Calculated properties

Task: estimate the DFT-r2SCAN result for (Y, Ta):HfO₂, antipolar orthorhombic Pbca, Y/(all cations) = 6.25%, Ta/(all cations) = 6.25% (epitaxially strained to the (001) plane of the polar phase at -2% biaxial strain, in its own lowest-energy orientation, single Hf₂₈Y₂Ta₂O₆₄ SQS) (remark: not checked against measurements).
Answer: pseudocubic lattice parameter, shortest axis 4.941 Å, length of the middle pseudocubic axis 5.150 Å and largest pseudocubic lattice parameter 5.242 Å

Task: estimate the r2SCAN+rVV10 result for the band of the Hf-N stretch of N bonded to two C, Hf and Ru (mixed with the skeletal bend at N bonded to two C, Hf and Ru; one mode per cell) at the reacting site after the step Hf(NMe2)4 → Hf(NMe2)3* + NMe2* on Ru(0001) + 1/4 ML O (hcp hollows, 2×2) (in-plane cell area of 1.0 nm²) (remark: the product may have lower forms).
Answer: average length of the stretching bonds 2.128 Å, Cartesian spring constant between the bonded atoms along the internuclear axis 11.3 eV/Å² and participation of the named motion in the band 33 %

Task: estimate the rev-vdW-DF2 result for SiHI₂ adsorbed on a Ni/Si-terminated NiSi(111) slab already carrying 1.3 iPr-amd per nm² (1.54 nm² cell, iPr-amd: N,N'-diisopropylacetamidinate) (remark: this method missed its lab check on clean surfaces; an adsorbed state may be short-lived; the clean surface's cell may differ in width).
Answer: change in adsorption energy relative to the clean surface (positive = weaker binding) 0.23 eV

Q: What does r2SCAN+rVV10 give for an isolated N adatom on single-layer MoTe₂ (remark: the saddle lies beneath the surface)?
A: The minimum adatom–Mo distance at the TS of the lowest-barrier hop is 1.74 Å, the elevation above the unadsorbed surface's outermost atom at the activated state of the easiest hop is -1.80 Å, the QTAIM (Bader) charge at the saddle point of the lowest-barrier hop is -1.10 e and the adatom spin moment magnitude (Hirshfeld) at the lowest-barrier hopping saddle point is 0.06 μB.

Task: estimate the HSE06 on r2SCAN geometries result for an O atom (bonded to 2 In and 1 Zn; 3.56 Å from the defect) at an O vacancy with one H 4.4 Å away (charge -1; as H on metal; the missing O was bonded to 2 In and 2 Zn; the metals nearest to the vacant site are In at 1.8 Å, In at 2.0 Å, Zn at 2.2 Å, Zn at 3.2 Å and In at 3.5 Å) in amorphous ternary oxide containing indium and zinc in a mole ratio of 2 to 1 (remark: such values missed their lab check; a learned potential made the glass; the structure isn't a minimum in HSE06; it may ionize in a larger cell; metals trap two of the electrons, and in HSE06 such forms are almost never as stable as charge +1).
Answer: electric quadrupole coupling constant C_Q of the O-17 nucleus 5.21 MHz

Task: estimate the DFT-r2SCAN result for Al on Ga's site next to F on N's site in wurtzite GaN (P63mc) (charge 0, atom: N with 1 Al at 1.85 Å and 3 Ga at 1.95 to 1.97 Å, 1.9 Å from the defect).
Answer: ground-state Bader charge of N -1.83 e and defect-induced change in the Bader charge on nitrogen -0.22 e

Task: estimate the rev-vdW-DF2 + harmonic transition-state theory result for outward hopping of C at the Al termination of Al₃Ta(110) (carbon at 1.4 atoms/nm², resurfacing from the most favorable site at most 2.15 Å deep to the most favorable surface site) (remark: not checked against measurements).
Answer: log₁₀(k/s⁻¹) at 200 °C -5.7, log₁₀(k/s⁻¹) at 300 °C -2.4 and log₁₀(k/s⁻¹) at 400 °C -0.1

Q: What does B3LYP-D4/C-PCM with no outer waters give for the aqueous [Ru(C₂H₃O₂)(OH)(H₂O)₄] complex (octahedral, singlet, ligand bound by 1 carboxyl O; ligand, in any protonation state: acetate)?
A: The Ru–O(carboxyl) bond length is 2.091 Å, the Ru–OH bond length is 2.078 Å, the shortest Ru–OH2 bond length is 2.152 Å and the longest Ru–O(aqua) distance is 2.207 Å.

Task: estimate the HSE06-D3(BJ)//r2SCAN+rVV10 result for the reaction SiH3* → SiH2* + H* (further dissociation; following SiH3(NiPr2) → SiH3* + NiPr2*; the grafted Si is bonded to one O of the surface) on bare α-Al2O3(0001) (1.37 nm² cell) (remark: not checked against measurements).
Answer: Ea 0.30 eV and activation energy of the reverse reaction 0.75 eV

Q: What does PBEsol ΔSCF on r2SCAN geometries give for an O atom (bonded to 1 Si at 1.69 Å and 3 Hf at 2.22 to 2.46 Å; bonded to the added Si; 4.3 Å into the monoclinic HfO2(010) from the electrode's outer plane) at Si on Hf's site (3.6 Å into the monoclinic HfO2(010) from the electrode's outer plane) in a stack of MIM structure with a monoclinic HfO₂(010) dielectric, TiN(001) electrodes and 3.7 × 10¹⁴ cm⁻² of excess O (remark: atoms' shifts narrowly missed their lab check; one small model of the interface; includes a wider rearrangement of the stack; the oxide's binding energies are probably too high)?
A: The O 1s core-electron binding energy (CEBE) from the Fermi level, with one-line calibration to experiment is 532.09 eV.

Q: What does r2SCAN with semicore states give for an O atom (bonded to 3 Ga at 1.81 to 2.05 Å) in Ga₂O₃ with an amorphous structure (non-defective cell, melt-quench realization 7) (remark: such values missed their lab check; a learned potential made the glass)?
A: The electric quadrupole coupling constant C_Q of the O-17 nucleus is 4.75 MHz.

Q: What does r2SCAN+rVV10 give for the band of the skeletal bend at N bonded to two C, Hf and Ir (mixed with the skeletal bend at Hf bonded to three Ir and three N; the lower in wavenumber of 2 such; 2 modes per cell) at the reacting site after the step Hf(NMe2)4 → Hf(NMe2)3* + NMe2* on bare Ir(111) (1.0 nm² cell) (remark: such values missed their lab check in r2SCAN+rVV10; the product may have lower forms)?
A: The lower end of the band's harmonic frequency range is 439 cm-1 and the harmonic frequency ω of the band's highest-frequency mode is 454 cm-1.

Task: estimate the harmonic transition-state theory on optB88-vdW//rev-vdW-DF2 result for dissociation of adsorbed Hf(CH₃) into adsorbed Hf and adsorbed CH₃ on Si-terminated HfSi(210) (axes b < c < a) (remark: the same calculation in rev-vdW-DF2 missed its lab check on barriers).
Answer: log10(k1/s⁻¹), forward step, T = 200 °C -1.6, log10(k1/s⁻¹), forward step, T = 300 °C 0.9, log10(k1/s⁻¹), forward step, T = 400 °C 2.7 and log₁₀(k_−1/s⁻¹), reverse step, per site with θ = 1 for each reacting adsorbate, T = 300 °C 11.0

Q: What does DFT-HSE06 give for a Si dangling bond with three O back-bonds plus an added F atom near the interface between SiO₂ and Si(111) (at a depth of 4.8 Å in amorphous SiO₂ from interface 2) (remark: one site in one model; shallow levels aren't counted; a lower structure may be missing)?
A: The single stable charge state over the full range of EF in the Si gap is 0.00 e.

Q: What does RPBE//rev-vdW-DF2 give for the reaction Si2H6* → 2 SiH3* on Si-terminated C54-TiSi2(111) precovered with 3.9 (Cp) per nm² (in-plane cell area 1.82 nm²) (remark: the layer has a lower arrangement that the search missed; the reactant is unbound in this method, so this means little)?
A: The intrinsic activation energy of the surface step, from the adsorbed reactant is 1.79 eV.

Task: estimate the transition-state theory on r2SCAN+rVV10 result for the reaction SiF4(g) → SiF3* + F* (dissociative adsorption; SiF3 goes to the Ge rest atom and F to the Ge adatom) at an adatom and the nearest rest atom (bare Ge and bare Ge) on bare Ge(111)-(2×2) surface with adatoms (A = 1.66 nm² per surface cell) (remark: this method missed its lab check on barriers; a higher saddle may lie on the way).
Answer: log₁₀ of the rate of crossing the barrier from the gas, per free site, in s⁻¹, at p = 1 Torr and T = 300 °C -2.1, log₁₀ of the rate of crossing the barrier from the gas, per free site, in s⁻¹, at p = 1 Torr and T = 400 °C -1.4, log₁₀ of the rate of crossing the barrier from the gas, per free site, in s⁻¹, at p = 1 Torr and T = 500 °C -0.9, lg(k/s⁻¹), adsorbed state → TS, at 300 °C 5.8, lg(k/s⁻¹), adsorbed state → TS, at 400 °C 6.7 and lg(k/s⁻¹), adsorbed state → TS, at 500 °C 7.3

Task: estimate the B3LYP-D4/C-PCM result for the aqueous cleavage of the Si-H bond of SiH(SiH3)F-H (a cluster model of silicon) by HF2⁻ (3 further explicit waters, etchant at 1 mol/L, associative path) (remark: this method missed its lab check).
Answer: free energy difference at 25 °C between the two points that fix the ωB97M-V barrier (upper minus lower) 72.2 kJ/mol

Q: What does r2SCAN ΔSCF on r2SCAN+rVV10 geometries give for a C atom (in C9H17N2Zr; bonded to H, 2 C and Zr; one of 5 alike) of reacted ZrCp(NMe2)3 (split into C9H17FN2Zr (with F from the slab, on F) and C2H6N (on Si)) on 2×1-reconstructed Si(100) slab with both atoms of every dimer singly F-terminated (0.85 nm⁻² coverage) (remark: its lab check passed, but had no case like this; other products may be lower)?
A: The BE(C 1s) relative to E_vac of the surface prior to adsorption (single-line experimental calibration) is 290.18 eV.

Task: estimate the DFT-r2SCAN result for the B-P pair (B_C–P_Si) in 3C-SiC (F4̄3m, No. 216) (3C polytype, charge 0, C3v symmetry, atom: the defect's B, with 1 P and 3 Si as neighbours).
Answer: ωE (stiffest axis, all other atoms clamped) 817 cm-1, Einstein-oscillator wavenumber ν̃_E for one atom vibrating along its second-stiffest axis in an otherwise rigid lattice 788 cm-1 and Einstein wavenumber along the softest principal axis (all other atoms fixed) 787 cm-1

Task: estimate the LAK on r2SCAN geometries result for an In atom (bonded to 5 O; 3.34 Å from the defect) at an O vacancy holding one H (charge +1; as H on metal; the missing O was bonded to 3 In and 1 Ga; nearest metals In at 2.5 Å, In at 2.5 Å, In at 2.7 Å, Ga at 2.7 Å and In at 3.0 Å) in amorphous In-Ga oxide (In:Ga = 1:1) (remark: such values missed their lab check, which had only other elements; a learned potential made the glass; includes a lasting rearrangement of the glass).
Answer: quadrupole coupling constant C_Q of ¹¹⁵In 294 MHz

Task: estimate the harmonic transition-state theory on RPBE//rev-vdW-DF2 result for the reaction SiF3I* → SiF3* + I* on Co/Si-terminated CoSi2(110) (remark: the reactant is unbound in this method, so this means little).
Answer: log10(k1/s⁻¹), forward step, T = 200 °C 7.2, log10(k1/s⁻¹), forward step, T = 300 °C 8.1 and log10(k1/s⁻¹), forward step, T = 400 °C 8.8

Task: estimate the ωB97X-D3(BJ) result for the product complex of the gas-phase protolysis InCp + HI → InI + CpH (total electron spin 0).
Answer: d(H–C) for the bond formed by the reaction 1.10 Å and Mayer bond order of the H–C bond formed in the reaction 0.92

Q: What does binary-encounter-Bethe (BEB) theory on G0W0 levels//ωB97X-D3(BJ) give for gaseous MoOBr2 (name: dibromooxomolybdenum) (remark: not checked against measurements)?
A: The peak electron-impact TICS is 14.5 Å² and the incident electron energy at maximum ionization cross section is 68 eV.

Task: estimate the HSE06 on r2SCAN geometries result for a lattice As atom given an initial recoil energy in InGaAs₂ (indium gallium arsenide) (CuAu-type ordered zinc blende, 2 Ga + 2 In nearest neighbours, 144-atom supercell, 0 K, PKA along [1 -0.03 0.14], 47° from the nearest bond, impact parameter 1.8 Å to the Ga atom 4.5 Å ahead along the path, single trajectory at E_PKA = 11.9 eV) (remark: not checked against measurements).
Answer: trajectory's peak potential energy above that of the defect-free crystal 9.74 eV

Q: What does B2GP-PLYP-D3(BJ)//ωB97X-D3(BJ) give for the gas-phase dissociative electron attachment e⁻ + Fe(CO)4(NMe3) → Fe(CO)3(NMe3)⁻ + CO (remark: not checked against measurements; the double hybrid and the other functionals disagree)?
A: The thermodynamic energy threshold E_thr at 0 K is 2.72 eV.

Task: estimate the r2SCAN ΔSCF result for a random atom in amorphous ternary oxide containing indium and zinc in a mole ratio of 1 to 1 (defects: none) (remark: not checked against measurements; a learned potential made the glass).
Answer: average O 1s binding energy shift of 56 sites with respect to the O average in the defect-free film -0.01 eV, Eb(O 1s, lowest of 56 sites) − Eb(O 1s, defect-free film mean) -0.44 eV, O 1s BE shift vs. the defect-free film's O mean (highest of 56 sites) 0.49 eV, 1σ scatter in ΔEB(O 1s) over 56 sites 0.26 eV, O 1s XPS binding energy shift from the oxygen average of the defect-free film, mean of the 3 sites coordinated to 2 In and 1 Zn -0.23 eV and O 1s XPS binding energy shift from the oxygen average of the defect-free film, mean of the 20 sites coordinated to 2 In and 2 Zn 0.12 eV

Task: estimate the DFT-HSE06 result for an Au-on-Sb substitution in stibnite Sb₂S₃ (at the 4c position, 6 × S at ⟨d⟩ = 2.84 Å).
Answer: closest gold–sulfur distance, charge state +2 2.35 Å, gold displacement from the lattice site in the +2 charge state 1.01 Å, closest gold–sulfur distance, charge state 0 2.36 Å, gold displacement from the lattice site in the 0 charge state 0.90 Å, closest gold–sulfur distance, charge state -2 2.36 Å and gold displacement from the lattice site in the -2 charge state 1.44 Å

Q: What does HSE06 on r2SCAN geometries give for an O atom (bonded to 1 Ga and 3 Zn; 3.62 Å from the defect) at an O vacancy holding one H (charge +1; as H on metal; the missing O was bonded to 2 Ga and 1 Zn; nearest metals Zn at 1.9 Å, Ga at 2.0 Å, Ga at 3.1 Å, Zn at 3.3 Å and Zn at 3.5 Å) in amorphous ternary oxide containing gallium and zinc in a mole ratio of 1 to 1 (remark: such values missed their lab check; a learned potential made the glass)?
A: The electric quadrupole coupling constant C_Q of the O-17 nucleus is 4.66 MHz.

Task: estimate the RPBE//rev-vdW-DF2 result for the reaction Mo(CH2CHCH2)Cp(CO)2* → Mo(cyclo[CCHCHCHCH])(CH2CHCH2)(CO)2* + H* on Mo(321) precovered with 1.8 CH2CHCH2 per nm² (in-plane cell area 1.67 nm²) (remark: the layer rearranges into a higher form than its reference, and a lower one may exist; the search may have missed a lower arrangement of the layer).
Answer: transition-state level on the energy profile, with the gas-phase reactant as zero -0.22 eV and coverage-induced shift of the transition-state energy from its clean-surface value, both relative to the gas phase 1.15 eV

Q: What does r2SCAN ΔSCF on r2SCAN+rVV10 geometries give for a surface Ti atom (bonded to 5 N, and to N of the adsorbate; level with the adsorbate-free surface's top heavy atom; one of 3 alike) beside intact adsorbed Hf(NEtMe)4 on clean (100) surface of TiN (0.56 nm⁻² coverage) (remark: its lab check passed, but had no case like this)?
A: The Ti 2p3/2 core-level shift with respect to the substrate line is 0.17 eV, the initial-state contribution to the Ti 2p3/2 core-level shift relative to the substrate peak is 0.25 eV and the final-state term of ΔEB(Ti 2p3/2) relative to the substrate peak is -0.08 eV.

Q: What does HSE06 on r2SCAN geometries give for an In atom (bonded to 6 O; 3.05 Å from the defect) at an O vacancy with one H 3.6 Å away (charge -1; as H on metal; the missing O was bonded to 3 In and 1 Ga; the metals nearest to the vacant site are Zn at 1.5 Å, Ga at 1.6 Å, In at 2.5 Å, Zn at 2.8 Å and Zn at 3.5 Å) in amorphous mixed oxide of indium, gallium and zinc in the atomic proportions 3:1:2 (remark: such values missed their lab check, which had only other elements; a learned potential made the glass; it may ionize in a larger cell; metals trap two of the electrons, and in HSE06 such forms are almost never as stable as charge +1)?
A: The quadrupole coupling constant C_Q of ¹¹⁵In is 274 MHz.

Q: What does DFT (LDA) give for polar Pca2₁ Hf₀.₅Zr₀.₅O₂ containing Gd on 12.5% of cation sites together with compensating O-site vacancies on 3.12% of O sites ((001) film under 0% biaxial strain, one quasirandom Hf₁₄Zr₁₄Gd₄O₆₂ supercell, lowest of the unconstrained polarization-reversal paths found, 32 f.u. reversed) (remark: not checked against measurements)?
A: The polarization switching barrier is 70.6 meV per formula unit.